{"compound": "PoSe", "space_group": "P4/mmm, #123", "method": "r²SCAN+SOC", "remark": "doubtful: it includes the strain energy of another functional's geometry", "mixing energy relative to Po and Se in the Pm-3m structure [meV atom⁻¹]": -78.89}